Simulation summary

formula, space group, system, method, remark, result
LaNiZnSi, Cmmm, -, r2SCAN, doubtful: it includes the strain energy of another functional's geometry, formation energy per atom -0.6 eV/atom
half-Heusler FeSbTa, F-43m, "v_Fe⁰, 24-site supercell", PBEsol, "doubtful: the moment doesn't fit the electron count, so bands are partly filled on this k-mesh", cell spin magnetic moment 1.604 Bohr magnetons; maximum site-projected spin moment 0.149 Bohr magnetons
BGe2Ta, P3m1, -, r2SCAN, -, cell parameter a 3.780 Å; lattice constant c 5.532 Å
Mo2S6W, -, "W_Mo⁰ in a sheet, 36-site supercell", PBEsol, -, conduction band minimum below the vacuum level 4.1 eV
L12 Ag3Au, Pm-3m, -, LDA, -, volume 16 A^3/atom
BaS2Sn(010) surface, P21/c, film 12.1 angstroms in thickness, r2SCAN, -, surface energy per unit area 0.2 J m⁻²
S3Se3Ti2Zr, P3m1, "As_Se (site 1 of 3), 8.33% As-doped", LDA, -, "near-Fermi-level density of states (DOS, window half-width ≈ 0.4 eV) 0.315 states/eV per atom"
Ge7Ni16Ti6, Fm-3m, "v_Ge⁰ (site 2 of 2), 29-site supercell", PBEsol, -, "near-Fermi-level density of states (DOS, window half-width ≈ 0.4 eV) 0.742 states/eV per atom"
TiVSi4, F222, -, PBEsol, -, "near-Fermi-level density of states (DOS, window half-width ≈ 0.4 eV) 0.362 states/eV per atom"
LaO6Y3, P3m1, -, PBEsol, -, formation energy per atom -3.5 eV/atom
InO3Sc, R3c, -, PBE, -, average high-frequency dielectric constant 4.805; long-wavelength index of refraction (isotropic average) 2.192; refractive index difference ne − no -0.071
CdMgO4Zn2, P3m1, -, SevenNet-l3i5+D3(BJ) (machine-learned potential), -, C44 25.89 GPa